At the DFT (r2SCAN) level, KSc2InS4 (space group P-6m2) shows an energy separation between the two highest valence bands of 0.68 eV.

At the DFT (r2SCAN) level, BaSmCuS3 (space group Cmcm) shows an energy separation between the two highest valence bands of 0.01 eV.

At the DFT (r2SCAN) level, Rb4P2O7 (space group P6_3/mmc) shows an energy separation between the two highest valence bands of 0.00 eV.

According to DFT (r2SCAN), K3LuSi2O7 (space group P6_3/mmc) has an energy separation between the two highest valence bands of 0.00 eV.

At the DFT (r2SCAN) level, lithium triniobate (space group Cmcm) shows an energy separation between the two highest valence bands of 0.00 eV.

At the DFT (r2SCAN) level, Ag2TiSnS4 (space group Pmn2_1) shows an energy separation between the two highest valence bands of 0.00 eV.

At the r2SCAN+rVV10 level, H5IO6 (space group P21/c) shows an energy separation between the two highest valence bands of 0.00 eV.

At the r2SCAN+rVV10 level, silver aluminum diselenide (space group P4_2/m) shows an energy separation between the two highest valence bands of 0.32 eV.

At the DFT (r2SCAN) level, β-LiZnPO4·H2O shows an energy separation between the two highest valence bands of 0.00 eV.

According to DFT (r2SCAN), MgCdSi2P4 (space group I-4) has an energy separation between the two highest valence bands of 0.15 eV.

At the DFT (r2SCAN) level, VO(AsO4) (space group Cc) shows an energy separation between the two highest valence bands of 0.14 eV.

According to r2SCAN+rVV10, NaTl2PaTe4 (space group P2/m) has an energy separation between the two highest valence bands of 0.52 eV.